DFT results

LuBiC3N6 (R3) was studied in DFT-PBEsol, where its optical transition energy (median) equals 4.878 eV and its harmonic average of the effective mass of holes over crystal directions equals 1.537 m₀.